First-principles data

With r2SCAN, we obtain for the Mg₁₁Cu₂Sb₈(101̄) surface [P1̄] a surface energy of 0.47 J/m2.